Calculated properties

SnBr₂ [P-3m1, No. 164] | GW (G0W0@r2SCAN) | computed minimum direct energy gap 3.134 eV [measured: SnBr2 (Pnma): band gap = 3.4 eV]
AuAlSTe [I2₁2₁2₁, No. 24] | DFT (PBEsol) | computed minimum direct energy gap 0.236 eV
Al₇P₂Bi₃Sb₂ [Cm, No. 8] | DFT (PBEsol) (remark: doubtful: the gap is so narrow that the bands may be crossed or inverted) | computed minimum direct energy gap 0.095 eV
Ir₈Te₅S₇ [P1, No. 1] | HSE06 hybrid DFT | computed minimum direct energy gap 0.588 eV | optical transition energy (median) 3.190 eV
Mg₂ZrTiO₆ [R3, No. 146], +2.4% biaxial strain in the (11-20) plane, other dimensions held | HSE06 hybrid DFT | computed minimum direct energy gap 5.138 eV
GeSeS [P2/m], on the lattice of PbSeS | DFT (PBEsol) | computed minimum direct energy gap 0.206 eV
Bi2Te3 [R-3c] | B1WC | computed minimum direct energy gap 1.298 eV [measured: Bi2Te3 (R-3m): smallest direct gap = 0.18 eV]
C₂N₄O₄S₃ [C2/c, No. 15] | HSE06+D3 | computed minimum direct energy gap 2.812 eV
SiC₂O₄ [C2/c, No. 15] | HSE06 hybrid DFT | computed minimum direct energy gap 2.861 eV
BaO [P6₃mc, No. 186] | HSE06 hybrid DFT | computed minimum direct energy gap 3.807 eV [measured: BaO (NaCl type, Fm-3m): smallest direct gap = 3.98 eV (single crystal, 2 K, direct gap at X point)]
Au₃NbS₃Se [R3m, No. 160] | M06-SX | computed minimum direct energy gap 2.336 eV | reciprocal of the direction-averaged inverse hole effective mass 0.477 m_0
ZrNb₃O₆ [R-3, No. 148] | evGW0@r2SCAN | computed minimum direct energy gap 2.327 eV
YBiO₄ [I4₁/amd, No. 141] | HSE06 hybrid DFT | computed minimum direct energy gap 2.492 eV
NaLaTi₂O₆ [P4/mmm, No. 123] | DFT-LDA | computed minimum direct energy gap 2.103 eV
Bi₂WO₆ [C2/m, No. 12], -3% biaxial strain in the (100) plane | DD-RSH-CAM | computed minimum direct energy gap 3.509 eV
GaS [P-3m1, No. 164] | MS2 | computed minimum direct energy gap 2.097 eV [measured: GaS (P63/mmc): smallest direct gap = 2.83 eV (single crystal, 298 K, E0 reflection peak at zone centre, possibly excitonic, same for both polarizations)]